Ca2Al3InO8 [Pm]
functional: r²SCAN+D4
remark: doubtful: it includes the strain energy of another functional's geometry
ΔE_mix vs. P21/m CaAl2O4 and P21/m CaIn2O4: 51.65 meV per atom